Calculated properties

BaAu4Sn12 in Im-3 by DFT-r2SCAN => V/N 26.6 Å³ per atom